tetragonal BiCa4Te2Br in I4/mmm by MACE-MPA-0 (machine-learned potential) -> volume 33 A^3/atom
monoclinic GaSeI in P21/m by HSE06+D3 -> volume 34 A^3/atom
tetragonal Rh2LaP2 in I4/mmm by LDA -> volume 17 A^3/atom
tetragonal Al4AgNi2Rh in P4/mmm by r2SCAN -> volume 13 A^3/atom